Computed values

Formula  Symmetry  Method  Result
Cs₅Sb₈  No. 14  r2SCAN+rVV10  shortest Sb–Sb distance 2.78 angstrom; minimum Cs–Sb interatomic distance 3.69 angstrom
CuRh₄Sb₃Sr₂  No. 115  r2SCAN  minimum Rh–Cu interatomic distance 2.58 angstrom; minimum Rh–Sb interatomic distance 2.58 angstrom; minimum Sr–Rh interatomic distance 3.35 angstrom
GaPdSn  No. 62  r2SCAN  minimum Pd–Ga interatomic distance 2.57 angstrom; minimum Pd–Sn interatomic distance 2.72 angstrom
MgPRu₂  No. 63  r2SCAN  minimum Ru–P interatomic distance 2.30 angstrom; minimum Mg–P interatomic distance 2.67 angstrom
Sn₃Te  No. 123  r2SCAN+rVV10  shortest Sn–Sn distance 3.08 angstrom; minimum Sn–Te interatomic distance 3.08 angstrom
ordered YZnIn₀.₅Al₀.₅  No. 8  r2SCAN  minimum Zn–Al interatomic distance 2.59 angstrom; minimum Zn–In interatomic distance 2.69 angstrom; minimum Y–Zn interatomic distance 2.99 angstrom
N₆Pu₃V₂  No. 139  r2SCAN  minimum V–N interatomic distance 1.79 angstrom; minimum Pu–N interatomic distance 2.37 angstrom
CeOSe  No. 129  r2SCAN  minimum Ce–O interatomic distance 2.34 angstrom; minimum Ce–Se interatomic distance 3.08 angstrom